Simulation summary

We ran the study of a defect (r2SCAN+rVV10, against HSE06's band edges) on the point defect Cl_Se in SiSeS (space group P21/c, no. 14) and found that its defect's formation energy in mid-gap, under the growth that favours it is 1.69 eV. We ran the study of a defect (r2SCAN+rVV10, against HSE06's band edges) on the point defect Fe_i in monoclinic GeP and found that its defect's formation energy in mid-gap, under the growth that favours it is 3.01 eV and its interstitial's formation energy in mid-gap, from its element is 1.30 eV. When the point defect As_Se in AgCuHgSiSe4 (space group I-4, no. 82) is calculated with the study of a defect (r2SCAN, against HSE06's band edges), the defect's formation energy in mid-gap, under the growth that favours it is 0.85 eV. When the point defect Mg_Ag in Ag3InGa2Se6 (space group I-4, no. 82) is calculated with the study of a defect (r2SCAN+rVV10, against HSE06's band edges), the defect's formation energy in mid-gap, under the growth that favours it is 0.16 eV. We ran the study of a defect (r2SCAN, against HSE06's band edges) on the point defect Mg_Al in Y4Al4O11 (space group P1, no. 1) and found that its defect's formation energy in mid-gap, under the growth that favours it is -0.39 eV. We ran the study of a defect (r2SCAN, against HSE06's band edges, with one trapped carrier's self-interaction removed) on Mg on Ir's site in Y3IrO6 (space group R-3) and found that its defect's formation energy in mid-gap, under the growth that favours it is -1.94 eV. We ran the study of a defect (r2SCAN+rVV10, against HSE06's band edges) on the point defect Mg_In in Cu2InAlTe4 (space group I-4, no. 82) and found that its defect's formation energy in mid-gap, under the growth that favours it is -0.11 eV. When the point defect Bi_Te in chalcopyrite CuAlTe2 is calculated with the study of a defect (r2SCAN, against HSE06's band edges), the defect's formation energy in mid-gap, under the growth that favours it is 1.18 eV. We ran the study of a defect (r2SCAN, against HSE06's band edges) on the point defect Si_As in Be2Ge2As3P (space group C2, no. 5) and found that its defect's formation energy in mid-gap, under the growth that favours it is 1.33 eV and its defect's formation energy in mid-gap on its cheapest site, under the growth that favours it is 1.33 eV. When Lu on Ti's site in Sr4Ti3O10 (space group I4/mmm) is calculated with the study of a defect (r2SCAN, against HSE06's band edges, with one trapped carrier's self-interaction removed), the defect's formation energy in mid-gap, under the growth that favours it is 1.10 eV. When the point defect C_i in Bi3SbTe6 (space group P21/m, no. 11) is calculated with the study of a defect (r2SCAN+rVV10, against HSE06's band edges), the defect's formation energy in mid-gap, under the growth that favours it is 3.69 eV and the interstitial's formation energy in mid-gap, from its element is 3.69 eV. When Mo on In's site in InAsS4 (space group I-4) is calculated with the study of a defect (r2SCAN+rVV10, against HSE06's band edges), the defect's formation energy in mid-gap, under the growth that favours it is 2.13 eV. We ran the study of a defect (r2SCAN, against HSE06's band edges) on the point defect Ga_i in 2H-SiC (space group P63mc, no. 186) and found that its defect's formation energy in mid-gap, under the growth that favours it is 9.02 eV and its interstitial's formation energy in mid-gap, from its element is 9.02 eV. When the point defect Li_i in ordered Bi2Se0.5S2.5 (space group C2/m, no. 12) is calculated with the study of a defect (r2SCAN+rVV10, against HSE06's band edges), the defect's formation energy in mid-gap, under the growth that favours it is -1.00 eV and the interstitial's formation energy in mid-gap, from its element is -2.99 eV. When Li on Be's site in Be2Si2As3P (space group C2) is calculated with the study of a defect (r2SCAN, against HSE06's band edges), the defect's formation energy in mid-gap, under the growth that favours it is 0.84 eV. When Ag on Zn's site in Zn2WO4 (space group C2/c) is calculated with the study of a defect (r2SCAN, against HSE06's band edges), the defect's formation energy in mid-gap, under the growth that favours it is 0.75 eV and the defect's formation energy in mid-gap on its cheapest site, under the growth that favours it is 0.75 eV. When the point defect Ga_Sn in wurtzite-derived orthorhombic ZnSnN2 (space group Pna21, no. 33) is calculated with the study of a defect (r2SCAN, against HSE06's band edges), the defect's formation energy in mid-gap, under the growth that favours it is 1.36 eV and the defect's formation energy in mid-gap on its cheapest site, under the growth that favours it is 1.36 eV. We ran the study of a defect (r2SCAN+rVV10, against HSE06's band edges) on Nb on Ag's site in Ag2HgSiTe4 (space group I-42m) and found that its defect's formation energy in mid-gap, under the growth that favours it is 2.68 eV. When the point defect N_O in CO2 (space group P42/mnm, no. 136) is calculated with the study of a defect (r2SCAN+rVV10, against HSE06's band edges), the defect's formation energy in mid-gap, under the growth that favours it is 3.77 eV. We ran the study of a defect (r2SCAN+rVV10, against HSE06's band edges) on Ni on In's site in InAl2As3 (space group Cc) and found that its defect's formation energy in mid-gap, under the growth that favours it is 1.50 eV and its defect's formation energy in mid-gap on its cheapest site, under the growth that favours it is 1.50 eV. We ran the study of a defect (r2SCAN, against HSE06's band edges, with one trapped carrier's self-interaction removed) on the point defect Hg_Ga in Sc3Ga5O12 (space group Ia-3d, no. 230) and found that its defect's formation energy in mid-gap, under the growth that favours it is 2.51 eV and its defect's formation energy in mid-gap on its cheapest site, under the growth that favours it is 2.26 eV. When the point defect Mg_i in Sr3Ga3SbSi2O14 (space group P321, no. 150) is calculated with the study of a defect (r2SCAN, against HSE06's band edges, with one trapped carrier's self-interaction removed), the defect's formation energy in mid-gap, under the growth that favours it is 1.64 eV and the interstitial's formation energy in mid-gap, from its element is -1.74 eV. We ran the study of a defect (r2SCAN, against HSE06's band edges) on the point defect O_i in orthorhombic LaYO3 (space group Pnma, no. 62) and found that its defect's formation energy in mid-gap, under the growth that favours it is -0.33 eV and its interstitial's formation energy in mid-gap, from its element is -1.43 eV. When the point defect Hf_Mo in 3R-MoSe2 (space group R3m, no. 160) is calculated with the study of a defect (r2SCAN+rVV10, against HSE06's band edges), the defect's formation energy in mid-gap, under the growth that favours it is 1.15 eV and the defect's formation energy in mid-gap on its cheapest site, under the growth that favours it is 1.15 eV.